According to HSE06 hybrid DFT, Sn2BiSbSeS4 (Cm) (remark: doubtful: it includes the strain energy of another functional's geometry) has a mixing energy relative to Sn2BiSbSe5 and Sn2BiSbS5 in the Cm structure of -6.093 meV per atom.